4H-SiC, fluorine at an interstitial site (F_i), 4H polytype, charge +1, Cs symmetry, atom: the defect's F, with 1 C and 1 Si as neighbours
functional: HSE06 at r2SCAN's lattice
Einstein wavenumber ν̃_E in the stiffest direction with the remaining atoms held fixed: 775 cm^-1

diamond cubic Si, tin-nitrogen pair (Sn_Si–N_i), charge +1, Cs symmetry, atom: the defect's N, with 3 Si as neighbours
functional: r²SCAN
remark: the structure may be metastable in r2SCAN
Einstein wavenumber ν̃_E in the stiffest direction with the remaining atoms held fixed: 843 cm^-1
single-atom vibrational frequency along the axis of intermediate stiffness with all other atoms frozen: 692 cm^-1
single-atom vibrational frequency in the softest direction with all other atoms frozen: 264 cm^-1

low quartz (SiO2), arsenic-oxygen pair (As_Si–O_i), charge 0, C1 symmetry, atom: the defect's O, with 1 As and 3 O as neighbours
functional: r²SCAN
Einstein wavenumber ν̃_E in the stiffest direction with the remaining atoms held fixed: 705 cm^-1
single-atom vibrational frequency along the axis of intermediate stiffness with all other atoms frozen: 293 cm^-1
single-atom vibrational frequency in the softest direction with all other atoms frozen: 179 cm^-1

baddeleyite-type HfO2, lithium at an interstitial site (Li_i), charge +1, C1 symmetry, atom: the defect's Li, with 5 O and 2 Hf as neighbours
functional: PBEsol at r2SCAN's lattice
Einstein wavenumber ν̃_E in the stiffest direction with the remaining atoms held fixed: 689 cm^-1

β-Ga2O3 (space group No. 12), hafnium-nitrogen pair (Hf_Ga–N_O), charge 0, at a 4-fold site of O and a 6-fold site of Ga, C1 symmetry, atom: the defect's N, with 3 Ga and 1 Hf as neighbours
functional: r²SCAN
Einstein wavenumber ν̃_E in the stiffest direction with the remaining atoms held fixed: 787 cm^-1
single-atom vibrational frequency along the axis of intermediate stiffness with all other atoms frozen: 607 cm^-1
single-atom vibrational frequency in the softest direction with all other atoms frozen: 543 cm^-1

beta-Si3N4, antisite silicon on the nitrogen sublattice (Si_N), charge +1, C3 symmetry, atom: the defect's Si, with 1 N and 3 Si as neighbours
functional: RPBE at r2SCAN's lattice
Einstein wavenumber ν̃_E in the stiffest direction with the remaining atoms held fixed: 547 cm^-1

monoclinic ZrO2 (space group No. 14), niobium-hydrogen pair (Nb_Zr–H_i), charge 0, C1 symmetry, atom: the defect's H, with 1 Nb, 2 O and 1 Zr as neighbours
functional: r²SCAN
Einstein wavenumber ν̃_E in the stiffest direction with the remaining atoms held fixed: 1889 cm^-1
single-atom vibrational frequency along the axis of intermediate stiffness with all other atoms frozen: 1191 cm^-1
single-atom vibrational frequency in the softest direction with all other atoms frozen: 948 cm^-1

anatase TiO2 (space group No. 141), fluorine-hydrogen pair (F_O–H_i), charge +2, C1 but nearly Cs symmetry, atom: the defect's F, with 3 Ti and 2 O as neighbours
functional: r²SCAN
remark: the defect's name may not fit its relaxed structure
Einstein wavenumber ν̃_E in the stiffest direction with the remaining atoms held fixed: 449 cm^-1
single-atom vibrational frequency along the axis of intermediate stiffness with all other atoms frozen: 283 cm^-1
single-atom vibrational frequency in the softest direction with all other atoms frozen: 202 cm^-1